First-principles data

[MACE-MPA-0 (machine-learned potential)] titanium telluride (Ti2Te) [P6_3/mmc, hexagonal]: energy of formation = -0.23 eV per atom
[HSE06] Mg2Hg3S4Te [R3m, rhombohedral]: energy of formation = -0.64 eV per atom